Compound & Space group & Case & Method & Distance from the Re atom to its nearest neighbour, O (charge +3) [Å] & Displacement of the Re atom from the lattice site (charge +3) [Å] & Distance from the Re atom to its nearest neighbour, O (charge +2) [Å] & Displacement of the Re atom from the lattice site (charge +2) [Å] & Distance from the Re atom to its nearest neighbour, O (charge +1) [Å] & Displacement of the Re atom from the lattice site (charge +1) [Å] \\
\hline
tetragonal O3PbTi & P4mm, No. 99 & Re_Ti center & r²SCAN & 1.74 & 0.23 & 1.72 & 0.21 & 1.81 & 0.25 \\